Calculated properties

| Crystal | Case | Method | Remark | Result |
|---|---|---|---|---|
| Sb incorporated in place of trivalent C (bonded to three Si) near the interface between SiO2 and basal-plane 4H-SiC | 1.0 Å deep in 4H-SiC, interface 2, C-face (000-1) 4H-SiC/SiO2 | HSE06 | one site in one model; its depth differs with its charge | net spin moment (charge state +1) 1 μB; length of the Sb atom's shortest bond, to Si (charge state +1) 2.469 Å; intrinsic atomic orbital (IAO) charge of the Sb atom (charge state +1) 0.25 e; largest Hirshfeld spin of one atom, on Sb (charge state +1) 0.30 μB |
| V_O–2H complex near the Al2O3/Al0.25Ga0.75N(0001) interface | Al2O3/Al0.25Ga0.75N interface #1 (Ga-polar, (0001)), 0.8 Å on the amorphous Al2O3 side | HSE06 | one site in one model; the passivant doesn't stay bonded at the defect | net spin moment (charge state +1) 1 μB; largest Hirshfeld spin of one atom, on Ga (charge state +1) 0.36 μB |